{"formula": "Ni(CO)4 adsorbed on Al/Ni-terminated NiAl(110)", "xc": "rev-vdW-DF2", "net Bader charge of the adsorbate [e]": -0.86, "work-function difference between the surface with and without the adsorbate, one adsorbate per 0.94 nm² [eV]": 0.26}
{"formula": "HCHO on PF₃-precovered Ru(0001) (2.9 PF₃/nm²)", "case": "1.02 nm² surface supercell", "xc": "rev-vdW-DF2", "net Bader charge of the adsorbate [e]": -0.54, "work function change upon adsorption, ΔΦ [eV]": -0.13, "upper end of the adsorbate's harmonic vibrational spectrum [cm⁻¹]": 2977}
{"formula": "CH₂CHCHC on the (100) surface of rhodium", "xc": "rev-vdW-DF2", "net Bader charge of the adsorbate [e]": -0.52, "work-function difference between the surface with and without the adsorbate, one adsorbate per 1.16 nm² [eV]": -0.56, "upper end of the adsorbate's harmonic vibrational spectrum [cm⁻¹]": 3059}
{"formula": "HCl adsorbed on the Cl-precovered (8.0 nm⁻²), Si-terminated (112) surface of tetragonal WSi₂", "case": "1.24 nm² surface supercell", "xc": "rev-vdW-DF2", "remark": "the surface itself rearranges; the layer rearranges into a lower form than its reference; the layer has a lower arrangement that the search missed; may include a further rebuilding of the surface", "net Bader charge of the adsorbate [e]": -0.01, "work function change upon adsorption, ΔΦ [eV]": 0.11, "upper end of the adsorbate's harmonic vibrational spectrum [cm⁻¹]": 2739}
{"formula": "Mo(PF3)6 adsorbed on Mo(110) precovered with 4.6 H per nm²", "case": "1.75 nm² cell", "xc": "rev-vdW-DF2", "remark": "a ligand is bound by another atom than usual", "net Bader charge of the adsorbate [e]": -0.68, "work function change upon adsorption, ΔΦ [eV]": 0.53, "upper end of the adsorbate's harmonic vibrational spectrum [cm⁻¹]": 899}
{"formula": "adsorbed methanol (MeOH) on the bare (110) facet of InAs", "case": "associative (non-dissociative) adsorption at 0.64 nm⁻²", "xc": "r2SCAN+rVV10", "net Bader charge of the adsorbate [e]": 0.00, "vacuum energy level shift on adsorption [eV]": -0.37}
{"formula": "MoOCl₄ adsorbed on the Si-terminated Mo₃Si(110) surface pre-covered by 7.4 Cl nm⁻²", "case": "1.35 nm² surface supercell", "xc": "rev-vdW-DF2", "remark": "the layer rearranges into a higher form than its reference, and a lower one may exist", "net Bader charge of the adsorbate [e]": -0.61, "work function change upon adsorption, ΔΦ [eV]": 0.47, "upper end of the adsorbate's harmonic vibrational spectrum [cm⁻¹]": 1018}
{"formula": "CH₄ adsorbed on low-cristobalite SiO₂(101) with a surface Si–H density of 4.9 nm⁻²", "case": "associative (non-dissociative) adsorption at 0.61 nm⁻²", "xc": "r2SCAN+rVV10", "net Bader charge of the adsorbate [e]": 0.00, "vacuum energy level shift on adsorption [eV]": -0.01}
{"formula": "CH₂CH(CH)O on the (100) surface of iridium", "xc": "rev-vdW-DF2", "net Bader charge of the adsorbate [e]": -0.69, "work-function difference between the surface with and without the adsorbate, one adsorbate per 1.19 nm² [eV]": -0.57, "upper end of the adsorbate's harmonic vibrational spectrum [cm⁻¹]": 3011}
{"formula": "Ti(CH3)2Cp2 adsorbed on Si-terminated C54-TiSi2(111) precovered with 13.2 H per nm²", "case": "1.82 nm² cell", "xc": "rev-vdW-DF2", "remark": "the surface itself rearranges; the layer rearranges into a lower form than its reference; the layer has a lower arrangement that the search missed; the search may have missed a lower arrangement of the layer; may include a further rebuilding of the surface", "net Bader charge of the adsorbate [e]": -0.03, "work function change upon adsorption, ΔΦ [eV]": 0.09, "upper end of the adsorbate's harmonic vibrational spectrum [cm⁻¹]": 3163}
{"formula": "HCl* on SiCl-precovered Ni-terminated δ-Ni₂Si(100) (cell axes ordered b < a < c, 3.8 SiCl per nm²)", "case": "1.05 nm² surface supercell", "xc": "rev-vdW-DF2", "net Bader charge of the adsorbate [e]": 0.04, "work function change upon adsorption, ΔΦ [eV]": -0.20, "upper end of the adsorbate's harmonic vibrational spectrum [cm⁻¹]": 2440}
{"formula": "CH₃C(C)NH₂(ads) on CoSi₂(110) with Co/Si termination", "xc": "rev-vdW-DF2", "net Bader charge of the adsorbate [e]": -1.18, "work-function difference between the surface with and without the adsorbate, one adsorbate per 1.21 nm² [eV]": -1.02, "upper end of the adsorbate's harmonic vibrational spectrum [cm⁻¹]": 3589}
{"formula": "AlCl₃ on Al/Sc-terminated Al₃Sc(111) with preadsorbed Cp (3.0 nm⁻²)", "case": "2.03 nm² surface supercell", "xc": "rev-vdW-DF2", "remark": "the surface itself rearranges; may include a further rebuilding of the surface", "net Bader charge of the adsorbate [e]": -0.86, "work function change upon adsorption, ΔΦ [eV]": 0.52, "upper end of the adsorbate's harmonic vibrational spectrum [cm⁻¹]": 464}
{"formula": "H(ads) on NiSi₂(111) (Si termination, I precoverage 6.1 nm⁻²)", "case": "1.15 nm² surface supercell", "xc": "rev-vdW-DF2", "net Bader charge of the adsorbate [e]": -0.58, "work function change upon adsorption, ΔΦ [eV]": -0.02, "upper end of the adsorbate's harmonic vibrational spectrum [cm⁻¹]": 2057}
{"formula": "CH₄ on amorphous Si₃N₄ (4.3 F and 4.3 NH per nm²)", "case": "associative (non-dissociative) adsorption at 0.86 nm⁻²", "xc": "r2SCAN+rVV10", "remark": "one small patch, and a learned potential made the glass; the surface is metastable, as it has a lower form", "net Bader charge of the adsorbate [e]": 0.01, "vacuum energy level shift on adsorption [eV]": -0.05}
{"formula": "atomic Al adsorbed on Al-terminated Al3Ta(110) precovered with 17.2 Al per nm²", "case": "1.4 nm² surface supercell", "xc": "rev-vdW-DF2", "net Bader charge of the adsorbate [e]": 0.06, "work function change upon adsorption, ΔΦ [eV]": 0.00, "upper end of the adsorbate's harmonic vibrational spectrum [cm⁻¹]": 182}
{"formula": "AlCl adsorbed on (110)-oriented, Al/Rh-terminated RhAl after prior adsorption of 8.9 O atoms per nm²", "case": "1.01 nm² surface supercell", "xc": "rev-vdW-DF2", "remark": "the surface itself rearranges; the layer rearranges into a higher form than its reference, and a lower one may exist; may include a further rebuilding of the surface", "net Bader charge of the adsorbate [e]": 1.69, "work function change upon adsorption, ΔΦ [eV]": 0.51, "upper end of the adsorbate's harmonic vibrational spectrum [cm⁻¹]": 610}
{"formula": "SiHMe3 adsorbed on θ-TaN(0001), with a full layer of NH in the places of the next N", "case": "coverage 1.12 per nm², intact", "xc": "r2SCAN+rVV10", "remark": "an idealized termination", "net Bader charge of the adsorbate [e]": -0.01, "adsorption-induced work function change [eV]": 0.30}
{"formula": "Hf(NMe2)4 adsorbed on fluorinated anatase TiO2(001), with 4.7 terminal F per nm²", "case": "associative (non-dissociative) adsorption at 0.78 nm⁻²", "xc": "r2SCAN+rVV10", "remark": "the real surface's reconstruction is left out; at best metastable, as a reacted form is lower in r2SCAN+rVV10", "net Bader charge of the adsorbate [e]": 0.45, "vacuum energy level shift on adsorption [eV]": -1.81}
{"formula": "CO₂ on a-HfO₂ with 6.7 F per nm²", "case": "associative (non-dissociative) adsorption at 0.84 nm⁻²", "xc": "r2SCAN+rVV10", "remark": "one small patch, and a learned potential made the glass; the surface is metastable, as it has a lower form; a bond of the surface opens", "net Bader charge of the adsorbate [e]": 0.03, "vacuum energy level shift on adsorption [eV]": -0.23}
{"formula": "CO₂/hexagonal La₂O₃(0001) (clean)", "case": "associative (non-dissociative) adsorption at 0.83 nm⁻²", "xc": "r2SCAN+rVV10", "remark": "a bond of the surface opens", "net Bader charge of the adsorbate [e]": -0.30, "vacuum energy level shift on adsorption [eV]": 0.45}
{"formula": "CH₃CHCH₂(ads) on (Al,Co)-terminated CoAl(110) with AlCl(ads) already present at 6.6 nm⁻²", "case": "0.91 nm² surface supercell", "xc": "rev-vdW-DF2", "net Bader charge of the adsorbate [e]": -0.72, "work function change upon adsorption, ΔΦ [eV]": -0.26, "upper end of the adsorbate's harmonic vibrational spectrum [cm⁻¹]": 3041}
{"formula": "CF₄ on Ge(100)-(2×1) bearing an OH–H pair on every dimer in the same-side (non-alternating) arrangement along the row", "case": "associative (non-dissociative) adsorption at 0.78 nm⁻²", "xc": "r2SCAN+rVV10", "net Bader charge of the adsorbate [e]": -0.03, "vacuum energy level shift on adsorption [eV]": -0.01}
{"formula": "CHOH(ads) on the mixed Mo–Si termination of tetragonal MoSi₂(110)", "xc": "rev-vdW-DF2", "net Bader charge of the adsorbate [e]": -1.30, "work-function difference between the surface with and without the adsorbate, one adsorbate per 1.25 nm² [eV]": -0.30, "upper end of the adsorbate's harmonic vibrational spectrum [cm⁻¹]": 3549}